First-principles data

| Compound | Space group | Method | Remark | Largest atom-resolved magnetic moment [μ_B] | μ_0M_s [T] | FM stabilisation energy against the most favourable competing order [meV per magnetic atom] |
|---|---|---|---|---|---|---|
| monoclinic Nb₂Ce₅O₁₂ | C2/m, no. 12 | r²SCAN | the magnetic order is undecided | 0.79 | 0.17 | 1 |